Relaxed structures from a DFT study of these cases:
- Ti on Si's site with added H near the interface of HfO2/SiO2 on Si0.75Ge0.25(001) strained to Si
- Ti on Si's site near the interface of HfO2/SiO2 on Si0.75Ge0.25(001) strained to Si

They can include metastable forms and reference structures, such as a clean host or a free molecule. Learned potentials proposed many of the starting structures, and made any amorphous part.

A periodic cell (Ge22H5Hf33O130Si99Ti, charge -1), relaxed in r2SCAN:
290
Lattice="10.8885 0 0 0 10.8885 0 1.0626 -0.3853 38.1647" pbc="T T T"
O 2.842 2.769 0.054
O 8.314 8.135 0.105
Si 4.046 3.869 0.221
Si 9.475 9.275 0.201
Si 1.597 1.753 0.329
Si 2 7.065 0.298
Si 4.072 9.391 0.279
Si 7.206 6.985 0.404
Si 7.504 1.805 0.488
Si 9.145 3.575 0.484
Ge 2.831 0.061 1.539
Si 0.244 8.145 1.497
Si 8.514 0.054 1.634
Si 5.675 2.779 1.595
Si 3.069 5.51 1.637
Ge 5.591 8.186 1.631
Ge 8.306 5.394 1.732
Ge 0.071 2.76 1.764
Si 4.3 1.386 2.932
Ge 1.561 4.216 3
Si 9.811 6.796 2.961
Si 1.521 9.527 2.966
Ge 7.024 9.618 2.972
Si 6.911 4.09 3.123
Si 4.336 6.809 3.108
Si 9.768 1.296 3.171
Si 5.62 0.056 4.368
Ge 2.94 2.743 4.357
Si 8.339 2.714 4.418
Si 0.204 5.515 4.434
Si 2.911 8.204 4.366
Ge 8.408 8.164 4.35
Si 0.261 -0.042 4.467
Si 5.649 5.467 4.505
Si 1.595 1.372 5.794
Si 6.984 1.371 5.763
Si 4.26 4.111 5.794
Si 9.723 4.101 5.763
Si 7.041 6.823 5.808
Si 1.568 6.861 5.76
Si 9.748 9.523 5.78
Si 4.285 9.565 5.751
Ge 8.369 0.004 7.15
Si 0.203 2.739 7.128
Si 5.657 8.2 7.124
Si 2.97 0.05 7.164
Ge 5.617 2.722 7.152
Ge 2.905 5.492 7.172
Si 8.409 5.476 7.168
Ge 11.074 8.154 7.184
Si 9.774 1.373 8.525
Si 1.505 4.113 8.528
Ge 7.005 4.128 8.545
Si 4.316 6.867 8.527
Si 7.015 9.499 8.537
Si 4.294 1.373 8.588
Si 9.721 6.801 8.607
Ge 1.578 9.577 8.555
Si 5.706 -0.014 9.886
Si 11.06 0.008 9.941
Ge 8.386 2.696 9.929
Si 2.913 2.812 9.857
Si 5.625 5.516 9.903
Si 11.088 5.456 9.965
Ge 2.96 8.188 9.982
Si 8.367 8.182 9.96
H 5.619 2.702 10.965
Si 1.585 1.407 11.161
Si 4.262 4.173 11.245
Si 7.022 1.29 11.313
Si 9.701 4.109 11.301
Si 6.986 6.821 11.3
Si 4.391 9.577 11.303
Si 1.536 6.832 11.355
Si 9.712 9.538 11.379
Ge 3.026 0.153 12.563
Ge 11.065 2.659 12.562
Ti 5.635 2.742 12.7
Si 2.972 5.548 12.662
Ge 8.328 5.462 12.726
Si 11.096 8.197 12.718
Si 8.34 -0.023 12.777
Ge 5.684 8.184 12.762
Ge 1.607 4.064 13.877
Si 1.673 9.621 13.892
Si 9.752 1.319 14.068
Si 9.747 6.835 14.109
Si 4.236 6.871 14.179
Si 4.328 1.282 14.29
Si 7.026 4.129 14.302
Ge 7.045 9.534 14.346
Si 10.979 5.209 15.244
Si 0.527 0.188 15.312
Si 2.611 2.473 15.274
Si 8.778 3.003 15.368
Si 3.245 8.701 15.363
Si 5.873 5.801 15.489
Si 5.047 10.305 15.492
Si 8.253 7.866 15.64
O 1.459 1.438 15.822
O 9.942 4.069 15.883
O 6.999 6.882 15.988
H 0.864 5.854 16.332
O 3.036 3.324 16.603
O 8.234 2.207 16.703
O 11.178 10.217 16.708
O 2.442 8.584 16.836
O 5.116 5.424 16.897
H 5.317 10.651 16.92
O 8.922 8.112 17.139
Si 1.27 9.344 17.676
Si 2.592 3.392 18.144
O 6.477 3.547 18.08
Si 7.871 2.727 18.18
O 10.031 5.925 18.173
O 1.072 3.987 18.291
Si 5.315 4.654 18.283
Si 9.786 7.515 18.372
O 11.216 8.267 18.442
O 9.218 3.489 18.721
O 2.69 1.916 18.779
O 3.833 4.222 18.821
Si 10.501 4.509 18.823
O 1.98 10.264 18.816
O 7.466 1.502 19.138
O 5.949 5.576 19.466
Si 2.064 0.745 19.67
O 8.991 7.733 19.811
O 11.444 1.249 20.042
O 6.66 10.072 20.152
Si 7.527 0.547 20.418
O 10.722 4.774 20.401
O 9.116 0.24 20.634
O 2.91 0.553 21.038
Si 6.374 5.179 20.973
Si 10.39 1.02 21.215
O 7.817 4.53 21.273
Si 9.184 7.982 21.398
Hf 5.991 8.788 21.462
O 5.273 4.145 21.605
O 6.363 6.65 21.688
O 7.06 1.214 21.809
O 3.239 5.748 21.831
O 10.345 8.95 21.777
Hf 9.711 4.457 21.986
O 10.034 2.408 22.061
O 4.141 8.222 22.065
O 7.838 8.558 22.225
O 2.834 3.132 22.328
O 9.316 6.575 22.263
O 1.54 7.69 22.318
Si 3.874 4.353 22.351
O 11.056 0.276 22.499
Si 3.002 7.174 22.537
O 5.391 10.261 22.736
Hf 3.131 1.021 22.937
O 11.281 4.804 23.317
Hf 0.685 9.228 23.293
Hf 7.568 6.619 23.496
O 2.58 9.945 23.459
Hf 6.568 0.839 23.689
O 4.888 1.941 23.741
O 1.586 1.804 23.905
O 3.828 4.584 24.013
O 6.457 4.99 23.988
Hf 10.428 1.532 24.112
O 8.848 4.854 24.126
O 8.401 1.971 24.167
O 3.332 7.19 24.214
O 5.868 7.596 24.219
Hf 1.835 3.817 24.337
Hf 4.434 9.178 24.284
O 11.451 7.82 24.828
Hf 10.417 6.025 24.893
O 10.622 10.594 24.895
O 8.715 7.443 24.953
Hf 5.027 5.906 25.149
O 6.213 10.134 25.051
O 3.709 0.322 25.227
Hf 7.495 3.593 25.174
O 10.989 3.058 25.422
O 1.366 5.469 25.633
O 6.569 1.658 25.703
Hf 4.529 2.183 25.874
O 2.707 3 26.065
O 5.577 3.996 26.099
Hf 2.146 7.305 26.172
O 3.705 8.759 26.192
O 6.688 6.258 26.49
O 3.747 6.008 26.672
O 8.593 9.758 26.685
O 9.778 5.985 26.77
Hf 6.809 -0.255 26.913
Hf 8.286 7.573 26.944
Hf 10.512 10.408 26.948
O 1.446 0.761 27.01
O 1.271 9.108 27.031
O 7.986 3.744 27.068
Hf 3.012 10.461 27.064
O 9.914 1.439 27.197
Hf 0.929 2.701 27.317
O 4.682 0.881 27.514
O 6.479 8.808 27.715
Hf 6.499 4.901 28.054
O 1.936 6.893 28.234
O 9.962 7.934 28.181
O 7.256 1.121 28.35
O 10.38 3.901 28.36
Hf 8.867 2.483 28.537
O 2.228 3.78 28.48
O 4.892 3.662 28.624
Hf 3.369 5.459 28.656
O 8.012 6.158 28.711
Hf 9.945 5.842 28.91
O 5.213 6.378 29.009
O 2.761 9.708 29.029
O 10.609 10.322 29.033
Hf 0.822 8.499 29.138
Hf 5.587 1.868 29.362
O 0.914 1.854 29.505
Hf 5.752 8.318 29.546
O 7.289 3.456 29.562
O 5.401 10.476 29.822
O 3.716 1.495 30.051
O 11.059 6.922 30.271
O 9.269 1.869 30.431
Hf 2.346 2.957 30.358
O 2.892 5.099 30.541
O 7.37 8.192 30.521
Hf 10.889 0.477 30.743
Hf 3.597 10.352 30.681
O 9.526 4.655 30.889
O 4.391 8.458 31.045
O 0.905 9.348 31.046
O 5.837 2.493 31.393
Hf 7.917 3.231 31.553
O 1.935 0.842 31.756
O 1.04 3.672 31.808
Si 10.562 4.489 32.11
Si 7.698 8.389 32.091
O 3.487 3.365 32.228
O 7.059 4.918 32.22
Hf 11.152 7.855 32.302
O 9.867 0.08 32.432
O 2.379 7.197 32.414
O 9.158 7.826 32.353
O 7.45 9.937 32.461
Hf 2.498 5.169 32.62
Si 4.819 2.587 32.67
O 7.789 1.688 32.776
O 11.22 5.798 32.778
O 6.485 7.577 32.905
O 3.197 9.822 32.855
O 4.25 1.099 33.03
Si 8.393 0.231 33.076
Si 2.735 0.461 33.146
O 4.71 5.929 33.091
Hf 4.039 7.936 33.118
O 9.734 3.572 33.203
Si 6.36 5.923 33.241
O 5.431 3.306 33.997
O 11.18 8.714 34.084
O 1.909 0.768 34.46
O 2.427 5.178 34.577
O 8.243 0.048 34.696
O 7.171 5.824 34.65
Si 9.961 3.421 34.87
O 3.399 7.591 34.968
O 11.491 2.872 35.192
O 8.767 2.491 35.397
O 9.622 4.902 35.403
O 9.243 7.457 35.38
O 3.472 2.533 35.461
Si 5.099 2.788 35.529
Si 10.74 8.128 35.519
Si 1.941 1.952 35.582
Si 8.474 6.049 35.612
Si 2.422 6.429 35.602
Si 7.788 1.223 35.711
O 6.175 1.55 35.656
O 11.801 6.958 35.863
O 5.436 3.788 36.77
O 10.807 9.203 36.761
O 1.848 1.265 37.04
O 2.831 5.859 37.066
O 7.862 5.974 37.11
O 8.12 0.759 37.208
H 5.786 9.575 37.232
H 10.698 3.618 37.324
O 4.023 7.906 37.957

A periodic cell (Ge22H5Hf33O130Si99Ti, charge -1), relaxed in r2SCAN:
290
Lattice="10.8885 0 0 0 10.8885 0 1.0626 -0.3853 38.1647" pbc="T T T"
O 2.843 2.763 0.049
O 8.315 8.128 0.101
Si 4.047 3.862 0.216
Si 9.476 9.268 0.197
Si 1.598 1.745 0.324
Si 2.001 7.056 0.293
Si 4.074 9.382 0.271
Si 7.208 6.978 0.4
Si 7.506 1.796 0.48
Si 9.146 3.565 0.477
Ge 2.833 0.051 1.531
Si 0.246 8.137 1.489
Si 8.515 0.046 1.628
Si 5.677 2.769 1.585
Si 3.07 5.501 1.632
Ge 5.592 8.178 1.625
Ge 8.308 5.385 1.724
Ge 0.072 2.752 1.758
Si 4.301 1.378 2.922
Ge 1.562 4.207 2.994
Si 9.814 6.787 2.951
Si 1.523 9.516 2.958
Ge 7.025 9.61 2.966
Si 6.914 4.076 3.112
Si 4.338 6.799 3.101
Si 9.77 1.286 3.165
Ge 2.94 2.731 4.349
Ge 8.411 8.154 4.339
Si 5.62 0.049 4.358
Si 8.342 2.705 4.409
Si 0.206 5.508 4.427
Si 2.912 8.193 4.357
Si 5.652 5.452 4.492
Si 0.262 10.835 4.458
Si 4.286 9.556 5.737
Si 1.595 1.359 5.787
Si 6.986 1.362 5.753
Si 4.26 4.101 5.784
Si 9.727 4.092 5.754
Si 7.045 6.806 5.789
Si 1.571 6.851 5.755
Si 9.751 9.511 5.771
Ge 8.369 -0.009 7.138
Si 0.203 2.728 7.12
Ge 5.617 2.712 7.141
Si 5.661 8.186 7.094
Si 2.969 0.036 7.155
Ge 2.907 5.48 7.167
Si 8.414 5.468 7.156
Ge 11.077 8.144 7.179
Si 9.762 1.371 8.515
Si 1.515 4.092 8.523
Ge 7.007 4.122 8.528
Si 4.324 6.866 8.507
Si 7.009 9.48 8.509
Si 4.303 1.348 8.574
Si 9.728 6.787 8.602
Ge 1.577 9.569 8.554
Si 5.727 -0.025 9.869
Si 11.058 0.012 9.935
Ge 8.372 2.689 9.925
Si 2.929 2.786 9.85
Si 5.642 5.524 9.884
Si 8.363 8.173 9.942
Si 11.09 5.434 9.966
Ge 2.972 8.183 9.977
Si 1.591 1.4 11.166
Si 4.255 4.199 11.203
Si 7.021 1.29 11.329
Si 9.682 4.106 11.307
Si 1.554 6.811 11.348
Si 6.993 6.82 11.302
Si 4.401 9.581 11.291
Si 9.7 9.536 11.362
Ge 3.046 0.155 12.568
Ge 11.059 2.655 12.558
H 7.377 2.678 12.702
Ti 5.665 2.755 12.749
Si 2.994 5.524 12.687
Ge 8.316 5.464 12.748
Si 11.101 8.194 12.715
Si 8.329 -0.024 12.792
Ge 5.685 8.184 12.756
Ge 1.6 4.052 13.883
Si 1.676 9.627 13.89
Si 9.743 1.329 14.074
Si 9.742 6.843 14.118
Si 4.257 6.869 14.189
Si 4.331 1.29 14.311
Si 7.003 4.123 14.324
Ge 7.035 9.532 14.352
Si 0.523 0.188 15.316
Si 2.606 2.471 15.293
Si 10.983 5.219 15.252
Si 8.778 3.023 15.383
Si 3.241 8.695 15.361
Si 5.895 5.814 15.528
Si 5.04 10.301 15.503
Si 8.258 7.884 15.658
O 1.448 1.439 15.836
O 9.953 4.08 15.898
O 6.997 6.922 16.03
H 0.879 5.862 16.333
O 3.026 3.336 16.612
O 8.252 2.213 16.719
O 11.181 10.211 16.708
O 2.441 8.576 16.836
O 5.1 5.467 16.926
H 5.316 10.626 16.935
O 8.941 8.136 17.148
Si 1.276 9.344 17.678
O 6.48 3.57 18.062
Si 7.87 2.744 18.188
Si 2.591 3.4 18.156
O 10.037 5.936 18.172
O 1.071 3.994 18.305
Si 5.313 4.669 18.294
Si 9.795 7.526 18.381
O 11.226 8.274 18.459
O 9.214 3.507 18.737
O 2.692 1.921 18.783
O 3.835 4.224 18.834
Si 10.501 4.523 18.831
O 1.992 10.269 18.811
O 7.448 1.53 19.154
O 5.953 5.578 19.482
Si 2.069 0.746 19.672
O 8.994 7.736 19.817
O 0.558 1.247 20.042
O 6.66 10.082 20.154
Si 7.525 0.559 20.421
O 10.722 4.794 20.408
O 9.116 0.252 20.627
O 2.914 0.554 21.04
Si 6.376 5.181 20.988
Si 10.392 1.024 21.214
O 7.819 4.532 21.287
Si 9.186 7.986 21.404
Hf 5.993 8.793 21.463
O 5.275 4.144 21.615
O 6.365 6.653 21.699
O 7.062 1.218 21.817
O 3.241 5.75 21.833
O 10.346 8.955 21.78
Hf 9.714 4.462 21.992
O 10.04 2.413 22.06
O 4.145 8.224 22.067
O 7.839 8.564 22.228
O 2.835 3.134 22.331
O 9.318 6.581 22.271
O 1.542 7.694 22.318
Si 3.875 4.354 22.355
O 11.055 0.279 22.499
Si 3.004 7.176 22.539
O 5.392 10.263 22.738
Hf 3.134 1.022 22.939
O 11.284 4.808 23.321
Hf 0.688 9.23 23.294
Hf 7.57 6.622 23.502
O 2.582 9.947 23.46
Hf 6.569 0.84 23.695
O 4.889 1.943 23.745
O 1.587 1.804 23.907
O 3.829 4.586 24.016
O 6.459 4.992 23.991
Hf 10.43 1.533 24.113
O 8.85 4.857 24.131
O 8.403 1.973 24.17
O 3.334 7.192 24.215
O 5.869 7.598 24.226
Hf 1.836 3.818 24.34
Hf 4.436 9.179 24.286
O 11.455 7.822 24.829
Hf 10.42 6.028 24.896
O 10.624 10.594 24.895
O 8.718 7.447 24.958
O 6.214 10.134 25.054
O 3.711 0.323 25.229
Hf 7.497 3.595 25.176
Hf 5.028 5.907 25.151
O 10.99 3.059 25.423
O 1.367 5.47 25.637
O 6.572 1.659 25.707
Hf 4.531 2.185 25.877
O 2.709 3 26.067
O 5.579 3.996 26.101
Hf 2.148 7.306 26.173
O 3.707 8.759 26.194
O 6.691 6.257 26.491
O 3.749 6.009 26.674
O 8.594 9.759 26.688
O 9.78 5.985 26.773
Hf 6.81 -0.256 26.916
Hf 8.287 7.574 26.947
Hf 10.514 10.408 26.948
O 1.447 0.761 27.01
O 1.272 9.108 27.032
O 7.988 3.744 27.07
Hf 3.013 10.461 27.065
O 9.915 1.438 27.196
Hf 0.93 2.701 27.318
O 4.685 0.88 27.516
O 6.481 8.805 27.715
Hf 6.5 4.9 28.055
O 1.939 6.894 28.235
O 9.962 7.933 28.184
O 7.258 1.12 28.352
O 10.382 3.9 28.361
Hf 8.869 2.482 28.538
O 2.229 3.78 28.48
O 4.893 3.659 28.623
Hf 3.37 5.458 28.656
O 8.013 6.156 28.712
Hf 9.946 5.84 28.911
O 5.214 6.376 29.009
O 2.762 9.708 29.03
O 10.61 10.321 29.033
Hf 0.824 8.498 29.138
Hf 5.588 1.867 29.362
O 0.915 1.853 29.503
Hf 5.753 8.315 29.546
O 7.289 3.454 29.562
O 5.403 10.473 29.821
O 3.718 1.493 30.051
O 11.061 6.919 30.271
O 9.271 1.868 30.431
Hf 2.347 2.955 30.357
O 2.895 5.097 30.541
O 7.371 8.186 30.519
Hf 10.89 0.475 30.742
Hf 3.6 10.35 30.68
O 9.526 4.653 30.888
O 4.391 8.455 31.044
O 0.904 9.345 31.046
O 5.838 2.491 31.392
Hf 7.918 3.229 31.553
O 1.936 0.839 31.754
O 1.04 3.67 31.806
Si 10.562 4.486 32.108
Si 7.698 8.385 32.089
O 3.487 3.36 32.227
O 7.058 4.916 32.217
Hf 11.152 7.851 32.3
O 9.867 0.077 32.429
O 2.379 7.194 32.413
O 9.158 7.823 32.352
O 7.449 9.934 32.455
Hf 2.498 5.165 32.617
Si 4.819 2.583 32.667
O 7.789 1.685 32.774
O 11.22 5.794 32.777
O 6.485 7.574 32.904
O 3.197 9.818 32.854
O 4.251 1.094 33.027
Si 8.392 0.227 33.072
Si 2.735 0.457 33.144
O 4.71 5.925 33.089
Hf 4.039 7.932 33.117
O 9.734 3.568 33.2
Si 6.36 5.92 33.238
O 5.432 3.302 33.995
O 11.181 8.71 34.083
O 1.909 0.762 34.458
O 2.427 5.172 34.574
O 7.172 5.82 34.647
O 8.242 0.042 34.691
Si 9.961 3.415 34.867
O 3.399 7.585 34.967
O 11.491 2.867 35.188
O 8.767 2.485 35.394
O 9.622 4.896 35.401
O 9.244 7.452 35.377
O 3.472 2.527 35.457
Si 5.1 2.782 35.526
Si 10.741 8.123 35.516
Si 1.94 1.947 35.579
Si 8.475 6.044 35.609
Si 2.423 6.423 35.599
Si 7.788 1.217 35.706
O 6.176 1.545 35.654
O 11.801 6.952 35.86
O 5.436 3.784 36.765
O 10.808 9.198 36.757
O 1.848 1.259 37.036
O 2.831 5.85 37.062
O 7.862 5.968 37.105
O 8.122 0.748 37.201
H 5.788 9.564 37.224
H 10.702 3.607 37.317
O 4.025 7.896 37.952

A periodic cell (Ge22H5Hf33O130Si99Ti, charge -1), relaxed in r2SCAN:
290
Lattice="10.8885 0 0 0 10.8885 0 1.0626 -0.3853 38.1647" pbc="T T T"
O 2.836 2.786 0.057
O 8.309 8.146 0.106
Si 4.047 3.876 0.225
Si 9.475 9.281 0.204
Si 1.597 1.762 0.331
Si 2 7.068 0.303
Si 4.074 9.396 0.277
Si 7.205 6.993 0.405
Si 7.506 1.809 0.493
Si 9.145 3.578 0.488
Ge 2.834 0.069 1.532
Si 0.243 8.15 1.5
Si 8.517 0.059 1.643
Si 5.675 2.783 1.598
Si 3.071 5.517 1.645
Ge 5.59 8.193 1.634
Ge 8.306 5.401 1.729
Ge 0.07 2.765 1.77
Si 4.296 1.389 2.934
Ge 1.56 4.221 3.007
Si 9.808 6.801 2.963
Si 1.523 9.538 2.961
Ge 7.021 9.624 2.979
Si 6.91 4.1 3.122
Si 4.335 6.819 3.114
Si 9.77 1.302 3.183
Si 5.609 0.058 4.375
Ge 2.937 2.743 4.364
Si 8.334 2.724 4.422
Si 0.199 5.52 4.438
Si 2.906 8.218 4.365
Ge 8.405 8.168 4.356
Si 0.272 -0.036 4.472
Si 5.647 5.472 4.509
Si 1.604 1.371 5.815
Si 6.969 1.383 5.76
Si 4.261 4.111 5.795
Si 9.721 4.105 5.771
Si 7.042 6.822 5.815
Si 1.562 6.874 5.754
Si 9.758 9.526 5.774
Si 4.279 9.566 5.763
Ge 8.369 0.018 7.124
Si 11.074 2.723 7.135
Si 5.637 8.184 7.128
Si 2.985 0.057 7.2
Ge 5.624 2.743 7.167
Ge 2.907 5.505 7.158
Si 8.409 5.479 7.177
Ge 11.073 8.159 7.188
Si 9.736 1.38 8.537
Si 1.473 4.145 8.493
Si 4.312 6.849 8.549
Si 7.009 9.509 8.49
Si 4.309 1.407 8.62
Ge 7.007 4.141 8.564
Si 9.709 6.818 8.613
Ge 1.57 9.582 8.564
Si 2.857 2.866 9.83
Si 5.765 -0.072 9.926
Si 11.028 0.004 9.928
Si 5.588 5.468 9.934
Ge 8.334 2.675 9.963
Si 11.071 5.457 9.965
Ge 2.951 8.186 9.981
Si 8.326 8.194 9.953
Si 1.529 1.434 11.129
Si 4.368 4.042 11.344
Si 9.69 4.092 11.292
Si 1.559 6.794 11.348
Si 6.957 6.813 11.29
Si 4.428 9.513 11.314
Si 6.929 1.394 11.418
Ti 4.442 1.562 11.418
Si 9.663 9.554 11.369
Ge 2.886 0.039 12.612
Ge 11.068 2.68 12.576
Ge 8.303 5.441 12.686
Si 3.011 5.489 12.657
Si 11.037 8.139 12.678
Si 8.29 0.011 12.783
Ge 5.704 8.166 12.797
H 6.152 3.173 13.699
Ge 1.606 4.071 13.899
Si 1.574 9.522 13.909
Si 4.381 1.406 14.025
Si 9.755 1.326 14.066
Si 9.697 6.809 14.09
Si 4.221 6.869 14.183
Si 7.066 4.173 14.321
Ge 7.022 9.56 14.367
Si 2.683 2.453 15.206
Si 10.965 5.222 15.238
Si 0.533 0.182 15.31
Si 3.25 8.727 15.345
Si 4.983 10.433 15.346
Si 8.79 2.994 15.383
Si 5.844 5.808 15.5
Si 8.238 7.869 15.636
O 1.567 1.369 15.754
O 9.939 4.075 15.889
O 6.998 6.867 15.978
H 0.835 5.892 16.321
O 3.085 3.266 16.574
O 8.256 2.18 16.71
O 11.19 10.246 16.727
H 5.203 -0.073 16.776
O 2.462 8.62 16.828
O 5.099 5.44 16.913
O 8.928 8.089 17.129
Si 1.281 9.351 17.68
O 6.507 3.565 18.043
Si 2.613 3.356 18.107
Si 7.885 2.724 18.18
O 10.051 5.909 18.177
O 1.093 3.966 18.251
Si 5.322 4.643 18.281
Si 9.8 7.5 18.361
O 11.228 8.254 18.416
O 9.24 3.474 18.715
O 2.693 1.886 18.757
O 3.846 4.182 18.806
Si 10.529 4.488 18.809
O 1.978 10.243 18.848
O 7.45 1.522 19.154
O 5.948 5.557 19.472
Si 2.073 0.737 19.679
O 9.008 7.728 19.801
O 0.569 1.256 20.052
O 6.67 10.074 20.154
Si 7.534 0.551 20.422
O 10.756 4.743 20.39
O 9.126 0.249 20.619
O 2.925 0.558 21.044
Si 6.386 5.172 20.977
Si 10.397 1.023 21.217
O 7.833 4.527 21.268
Si 9.199 7.979 21.39
Hf 6.003 8.787 21.463
O 5.288 4.137 21.616
O 6.376 6.645 21.685
O 7.075 1.209 21.819
O 3.256 5.746 21.832
O 10.36 8.947 21.767
Hf 9.732 4.458 21.976
O 10.04 2.408 22.067
O 4.153 8.221 22.063
O 7.853 8.553 22.217
O 2.846 3.132 22.336
O 9.332 6.572 22.253
O 1.552 7.687 22.317
Si 3.888 4.351 22.358
O 11.055 0.273 22.501
Si 3.015 7.172 22.537
O 5.404 10.258 22.739
Hf 3.142 1.021 22.945
O 11.293 4.804 23.314
Hf 0.695 9.225 23.29
Hf 7.582 6.616 23.491
O 2.589 9.943 23.459
Hf 6.578 0.836 23.697
O 4.9 1.941 23.745
O 1.592 1.802 23.905
O 3.839 4.584 24.018
O 6.469 4.991 23.989
Hf 10.436 1.53 24.116
O 8.86 4.853 24.122
O 8.41 1.968 24.174
O 3.344 7.19 24.213
O 5.881 7.596 24.215
Hf 1.845 3.816 24.338
Hf 4.444 9.175 24.284
O 11.462 7.818 24.826
Hf 10.428 6.023 24.893
O 10.633 10.591 24.897
O 8.726 7.441 24.951
Hf 5.039 5.908 25.15
O 6.219 10.132 25.057
O 3.716 0.324 25.226
Hf 7.507 3.594 25.174
O 10.998 3.059 25.423
O 1.377 5.468 25.633
O 6.579 1.658 25.709
Hf 4.54 2.185 25.879
O 2.716 2.999 26.066
O 5.589 3.997 26.1
Hf 2.155 7.304 26.172
O 3.714 8.759 26.191
O 6.697 6.26 26.491
O 3.758 6.009 26.673
O 8.601 9.757 26.686
O 9.788 5.985 26.77
Hf 6.817 -0.255 26.918
Hf 8.296 7.573 26.943
Hf 10.521 10.407 26.95
O 1.454 0.761 27.011
O 1.28 9.107 27.031
O 7.996 3.745 27.069
Hf 3.02 10.461 27.063
O 9.922 1.439 27.197
Hf 0.938 2.701 27.318
O 4.691 0.88 27.516
O 6.488 8.807 27.718
Hf 6.508 4.902 28.054
O 1.945 6.893 28.234
O 9.972 7.934 28.181
O 7.265 1.121 28.354
O 10.389 3.901 28.361
Hf 8.876 2.483 28.538
O 2.237 3.78 28.481
O 4.901 3.66 28.622
Hf 3.378 5.458 28.656
O 8.022 6.159 28.711
Hf 9.954 5.842 28.91
O 5.222 6.377 29.011
O 2.77 9.709 29.029
O 10.617 10.322 29.035
Hf 0.832 8.499 29.139
Hf 5.595 1.868 29.365
O 0.921 1.855 29.506
Hf 5.759 8.317 29.548
O 7.297 3.457 29.563
O 5.408 10.476 29.824
O 3.724 1.496 30.053
O 11.067 6.924 30.272
O 9.277 1.87 30.433
Hf 2.353 2.958 30.361
O 2.9 5.1 30.541
O 7.378 8.193 30.522
Hf 10.896 0.477 30.745
Hf 3.604 10.352 30.681
O 9.534 4.657 30.89
O 4.397 8.459 31.046
O 0.914 9.349 31.047
O 5.844 2.495 31.395
Hf 7.925 3.233 31.554
O 1.942 0.843 31.757
O 1.047 3.674 31.81
Si 10.569 4.492 32.111
Si 7.705 8.391 32.093
O 3.494 3.366 32.23
O 7.065 4.92 32.22
Hf 11.159 7.857 32.304
O 9.874 0.081 32.433
O 2.386 7.199 32.416
O 9.166 7.828 32.354
O 7.457 9.938 32.464
Hf 2.506 5.171 32.621
Si 4.827 2.588 32.672
O 7.797 1.69 32.777
O 11.227 5.8 32.779
O 6.492 7.579 32.906
O 3.204 9.824 32.857
O 4.257 1.101 33.032
Si 8.4 0.233 33.078
Si 2.742 0.464 33.148
O 4.716 5.931 33.092
Hf 4.046 7.938 33.121
O 9.74 3.577 33.205
Si 6.366 5.925 33.241
O 5.438 3.308 34
O 11.187 8.717 34.086
O 1.915 0.771 34.461
O 2.434 5.181 34.579
O 8.25 0.052 34.699
O 7.178 5.826 34.65
Si 9.966 3.424 34.873
O 3.406 7.592 34.971
O 11.497 2.877 35.192
O 8.773 2.495 35.4
O 9.627 4.906 35.407
O 9.249 7.461 35.381
O 3.478 2.535 35.462
Si 5.106 2.791 35.532
Si 10.746 8.132 35.521
Si 1.946 1.956 35.583
Si 8.479 6.053 35.614
Si 2.429 6.432 35.605
Si 7.795 1.226 35.715
O 6.182 1.554 35.66
O 11.807 6.962 35.864
O 5.44 3.792 36.773
O 10.811 9.206 36.763
O 1.849 1.272 37.042
O 2.835 5.862 37.07
O 7.864 5.981 37.11
O 8.127 0.762 37.211
H 5.788 9.574 37.228
H 10.701 3.616 37.327
O 4.022 7.91 37.961
